DFT results

r²SCAN+rVV10 predicts that HfB2(0001) [P6/mmm] deposited on ScPd3(111) [Pm-3m] has a work of separation of 4.61 J/m², a shortest distance across of 2.23 Å and a contact potential of 1.66 eV.
r²SCAN+rVV10 with HSE06 band edges predicts that PrH2(110) [Fm-3m]/AlGaN2(100) [Pmc2_1] [wurtzite (11-20)], lattice match 2 (remark: this method failed a lab check: a barrier's change between two metals on one substrate; 4f levels left out) has an electron barrier of 1.70 eV and a hole barrier of 2.69 eV.
r²SCAN+rVV10 gives Pm-3m BaZrO3(100) on Fm-3m LaP(100), fit 2 a work of separation of 0.882 J/m², a shortest distance across of 2.46 Å and an interface dipole of -0.594 eV.
r²SCAN+rVV10 predicts that a ZrNI/GaS van der Waals heterostructure has a binding energy of 13.8 meV/Å², a spacing of 3.66 Å and an interface dipole of -0.0222 eV.
r²SCAN+rVV10 with HSE06 band edges gives Ag(100) [Fm-3m]/Bi2O2Se(101) [I4/mmm], lattice match 2 (remark: this method failed a lab check: a barrier's change between two metals on one substrate) an electron barrier of -0.490 eV and a hole barrier of 1.44 eV.
r²SCAN+rVV10 predicts that ZnP2(001) [P4_32_12] deposited on ZnO(10-10) [P6_3mc] has a work of separation of 1.37 J/m², a shortest distance across of 1.99 Å and an interface dipole of 0.0417 eV.
r²SCAN+rVV10 gives Pm-3m TaIr3(111) on Fm-3m CoSi2(111), fit 2 a work of separation of 4.38 J/m², a shortest distance across of 2.32 Å and a contact potential of 0.0284 eV.
r²SCAN+rVV10 gives Pnma SrZrO3(010) on Fm-3m LiH(100) a work of separation of 1.17 J/m², a shortest distance across of 1.95 Å and an interface dipole of -0.0880 eV.
r²SCAN+rVV10 with HSE06 band edges gives Sr3Sn2O7(100) [Cmcm] deposited on BiInO3(110) [Pna2_1] a valence offset (film less substrate) of -0.939 eV and a conduction offset (film less substrate) of -0.648 eV.
r²SCAN+rVV10 with HSE06 band edges gives ZnGeO3(0001) [R-3] deposited on MoS2(0001) [R3m] a valence offset (film less substrate) of -1.17 eV and a conduction offset (film less substrate) of 1.88 eV.
r2SCAN predicts that the ZnS(110)–Ni2Si interface has an interface energy of 1.26 J/m².
r²SCAN+rVV10 predicts that P63/mmc Ti3AlC2(0001) on P-3m1 HfTe2(0001) has a work of separation of 1.84 J/m², a shortest distance across of 2.70 Å and a contact potential of 0.0107 eV.
r²SCAN+rVV10 with HSE06 band edges predicts that CdSe(11-20) [P6_3mc] deposited on Ba4Sb2O(101) [I4/mmm] has a valence offset (film less substrate) of -1.55 eV and a conduction offset (film less substrate) of -1.05 eV.
r²SCAN+rVV10 predicts that Pm-3m NiAl(110) on P21/c HfO2(10-1) (remark: this method failed a lab check: work of separation) has a work of separation of 1.50 J/m².
HSE06 with r²SCAN's spin-orbit shift predicts that ZrSeS on BiOI has a calculated lower sheet's gap of 2.01 eV and a calculated upper sheet's gap of 1.38 eV.
r2SCAN predicts that the amorphous Al2O3/CrY interface (remark: a learned potential made the glass) has a work function of the parted electrode of 2.97 eV and a unrelaxed work of separation of 2.83 J/m².
r²SCAN+rVV10 predicts that TaO2(100) [P4_2/mnm] deposited on Ca2SnO4(010) [Pbam] (remark: this method failed a lab check: work of separation) has a work of separation of 1.75 J/m².
r²SCAN+rVV10 gives RbLuS2(10-14) [R-3m] deposited on BaTiO3(210) [P4mm] a work of separation of 1.54 J/m², a shortest distance across of 2.18 Å and an interface dipole of -0.106 eV.
r²SCAN+rVV10 predicts that RhSi(111) [P2_13] deposited on Cu(111) [Fm-3m] has a work of separation of 3.35 J/m², a shortest distance across of 2.30 Å and a contact potential of 0.0575 eV.
r²SCAN+rVV10 predicts that PdSe2(001) [Pbca] deposited on Pr2O2Se(01-11) [P-3m1] has a work of separation of 0.477 J/m², a shortest distance across of 2.88 Å and an interface dipole of 0.219 eV.
r2SCAN gives Co3Ni (No. 194) a bulk modulus of 228 GPa.
r²SCAN+rVV10 with HSE06 band edges gives Ba2PbO4(001) [I4/mmm] deposited on BaTiO3(100) [P4mm] a valence offset (film less substrate) of -0.505 eV and a conduction offset (film less substrate) of -1.38 eV.
r2SCAN predicts that HfMnFe4 (No. 216) has a density of 9.45 g/cm³, an energy above competing phases of 1 meV/atom, a cohesive energy of 4.84 eV/atom and a states at Fermi level of 0.61 per eV per atom.
r²SCAN+rVV10 with HSE06 band edges predicts that AlP(110) [F-43m] deposited on PbTe(100) [Fm-3m], lattice match 2 has a valence offset (film less substrate) of -0.714 eV and a conduction offset (film less substrate) of 1.17 eV.
r²SCAN with hybrid band edges predicts that amorphous B2Hf2O7/GaN (remark: a learned potential made the glass; this method failed a lab check: barrier for electrons) has an electron barrier of 2.79 eV.
r²SCAN+rVV10 predicts that V(110) [Im-3m] deposited on Rb2SnCl6(111) [Fm-3m], lattice match 3 (remark: this method failed a lab check: work of separation) has a work of separation of 1.94 J/m².
r²SCAN+rVV10 predicts that MoSe2(0001) [P6_3/mmc] deposited on ThO2(111) [Fm-3m] has a work of separation of 0.381 J/m², a shortest distance across of 3.01 Å and an interface dipole of 0.114 eV.
r²SCAN+rVV10 gives Al(100) [Fm-3m] deposited on Sr3V2O8(0001) [R-3m], lattice match 2 (remark: this method failed a lab check: work of separation) a work of separation of 0.659 J/m².
r²SCAN with HSE06 band edges gives the AlSb(001)–HfSi interface (remark: this method failed a lab check: a barrier's change between two contacts on one III–V crystal; this method failed a lab check: a barrier's change between two nitrides or other such compounds on Si or Ge) an electron barrier of 1.06 eV and a hole barrier of 0.508 eV.
r²SCAN+rVV10 with HSE06 band edges predicts that PtCoO2(0001) [R-3m]/Ba3As2O8(0001) [R-3m], lattice match 2 (remark: this method failed a lab check: a barrier's change between two metals on one substrate) has an electron barrier of 2.84 eV and a hole barrier of 3.43 eV.
r²SCAN+rVV10 with HSE06 band edges gives the 1L-MoSSe (Se side down)/In(101) interface (remark: this method failed a lab check: a barrier's change between two contacts, against spectra) an electron barrier of 0.539 eV and a hole barrier of 1.41 eV.
r²SCAN+rVV10 with HSE06 band edges predicts that Sr3Ti2O7(001) [I4/mmm] deposited on GaAs(110) [F-43m], lattice match 2 has a valence offset (film less substrate) of -2.59 eV and a conduction offset (film less substrate) of -0.439 eV.